DFT results

Zn₂Pd₃O₈ (C2/m) by HSE06 => E_f -0.67 eV atom⁻¹
ordered Sn₀.₁₂₅Ge₀.₇₅Si₀.₁₂₅ (R3m), C_Ge defect (site 1 of 6), 1 out of 24 by r²SCAN => average DOS within approximately ±0.4 eV of the Fermi level 0.066 states/eV per atom